{"compound": "TiGe3O8", "space_group": "Pmmm", "system": "germanium-site antimony (site 2 of 3), 1 of 9 replaced", "method": "optB86b-vdW", "remark": "doubtful: it includes the strain energy of another functional's geometry", "substitution energy E_sub [eV]": 1.6}
{"compound": "TiPtGa", "space_group": "P6_3/mmc", "system": "titanium-site hafnium, 1 of 12 replaced", "method": "r2SCAN", "substitution energy E_sub [eV]": -0.2}
{"compound": "ordered GaSe0.5S0.5", "space_group": "Pmn2_1", "system": "selenium-site bismuth (site 1 of 2), 1 of 8 replaced", "method": "HSE06+D3(BJ)", "remark": "doubtful: it includes the strain energy of another functional's geometry", "substitution energy E_sub [eV]": 2.7}
{"compound": "Y2Sc3InN6", "space_group": "Pmmm", "system": "Si substituting for In, 1 in 4", "method": "HSE06", "remark": "doubtful: it includes the strain energy of another functional's geometry", "substitution energy E_sub [eV]": -0.5}
{"compound": "Fe2Pt2PdNi3", "space_group": "P4mm", "system": "Li substituting for Ni (next to 4 Fe, 6 Ni and 2 Pd), 1 in 12", "method": "SevenNet-l3i5 (machine-learned potential)", "remark": "doubtful: it relaxed to a cell whose proportions differ from the given one's by over 8%", "substitution energy E_sub [eV]": -0.3}
{"compound": "15R-SiC", "space_group": "R3m", "system": "silicon-site iridium (site 2 of 5), 1 of 20 replaced", "method": "HSE06", "remark": "doubtful: it includes the strain energy of another functional's geometry", "substitution energy E_sub [eV]": 4.9}
{"compound": "InAl5N5As", "space_group": "P3m1", "system": "indium-site lead, 1 of 4 replaced", "method": "LDA", "remark": "doubtful: it includes the strain energy of another functional's geometry", "substitution energy E_sub [eV]": 1.0}
{"compound": "RhAlCl6", "system": "rhodium-site nickel in a sheet, 1 of 4 replaced", "method": "PBEsol", "substitution energy E_sub [eV]": 0.8}
{"compound": "pyrochlore In2Si2O7", "system": "indium-site zinc, 1 of 8 replaced", "method": "PBEsol", "substitution energy E_sub [eV]": 1.6}
{"compound": "alpha-Co", "space_group": "P6_3/mmc", "system": "substitutional tin, 1 of 36 replaced", "method": "PBEsol", "substitution energy E_sub [eV]": 0.5}
{"compound": "Hf2TiC3", "space_group": "P-3m1", "system": "carbon-site silicon (site 3 of 4), 1 of 24 replaced", "method": "r2SCAN", "remark": "doubtful", "substitution energy E_sub [eV]": 3.8}
{"compound": "Nb3Ru", "space_group": "Pm-3n", "system": "niobium-site tantalum, 1 of 24 replaced", "method": "optB88-vdW", "remark": "doubtful: it includes the strain energy of another functional's geometry", "substitution energy E_sub [eV]": -0.1}
{"compound": "NbRhCuIn", "space_group": "F-43m", "system": "niobium-site vanadium, 1 of 8 replaced", "method": "r2SCAN", "substitution energy E_sub [eV]": 0.6}
{"compound": "YRh6Si4", "space_group": "P-6m2", "system": "rhodium-site platinum (4-fold site), 1 of 18 replaced", "method": "HSE06", "substitution energy E_sub [eV]": 0.0}
{"compound": "cubic NaO3Cl", "system": "sodium-site lithium, 1 of 8 replaced", "method": "r2SCAN", "substitution energy E_sub [eV]": 0.1}
{"compound": "MoWS2Te2", "space_group": "P-6m2", "system": "molybdenum-site bismuth, 1 of 4 replaced", "method": "LDA", "remark": "doubtful: it includes the strain energy of another functional's geometry", "substitution energy E_sub [eV]": 3.3}
{"compound": "hexagonal Ga2S3", "space_group": "P6_1", "system": "gallium-site boron (site 2 of 2), 1 of 12 replaced", "method": "PET-OMat-S+D3(BJ) (machine-learned potential)", "substitution energy E_sub [eV]": 1.0}
{"compound": "Zr2TiIr2In3", "space_group": "Amm2", "system": "zirconium-site tantalum, 1 of 6 replaced", "method": "HSE06", "remark": "doubtful", "substitution energy E_sub [eV]": 1.4}
{"compound": "ordered Hf0.875Ti0.125C", "space_group": "P4/mmm", "system": "carbon-site boron (site 1 of 4), 1 of 16 replaced", "method": "r2SCAN", "substitution energy E_sub [eV]": 1.4}
{"compound": "InGaAl3N5", "space_group": "Cm", "system": "aluminum-site zinc (site 2 of 3), 1 of 9 replaced", "method": "r2SCAN", "substitution energy E_sub [eV]": 4.5}
{"compound": "Co2AuSi4", "space_group": "R-3m", "system": "gold-site cadmium, 1 of 4 replaced", "method": "PET-OMAD-S (machine-learned potential)", "substitution energy E_sub [eV]": 0.5}
{"compound": "cryolite-type Na3ScF6", "system": "scandium-site titanium, 1 of 4 replaced", "method": "r2SCAN", "substitution energy E_sub [eV]": 2.3}
{"compound": "In4PAs2Sb", "space_group": "P-4m2", "system": "phosphorus-site germanium, 1 of 4 replaced", "method": "PBEsol+D3(BJ)", "remark": "doubtful: it includes the strain energy of another functional's geometry", "substitution energy E_sub [eV]": 1.0}
{"compound": "Mn3N2", "space_group": "P4/mmm", "system": "nitrogen-site oxygen, 1 of 16 replaced", "method": "PBEsol", "substitution energy E_sub [eV]": -1.4}